Computed values

- gaseous YEt2(OH), name: diethyl(hydroxo)yttrium: ωB97M-V//ωB97X-D3(BJ) C 2p share of the orbital emptied by vertical ionization 70 %, Y 4d share of the orbital emptied by vertical ionization 11 %, H 1s share of the orbital emptied by vertical ionization 7 %, C 2s share of the orbital emptied by vertical ionization 5 %, root-mean-square radius of the orbital emptied by vertical ionization 2.2 Å
- gaseous TiPh(OMe)3, name: trimethoxo(phenyl)titanium: ωB97M-V//ωB97X-D3(BJ) C 2p share of the orbital emptied by vertical ionization 94 %, root-mean-square radius of the orbital emptied by vertical ionization 1.9 Å